Simulation summary

Fe (space group #229), Ta solute substituting for Fe at the edge dislocation with Burgers vector 1/2⟨111⟩, b = 1/2⟨111⟩, line direction ⟨112⟩, slip plane (110), defect spacing of 7.0 Å along the line by RPBE (remark: functionals differ widely in iron) => local magnetic moment of Ta in the bulk host (Hirshfeld partitioning) 0.58 μB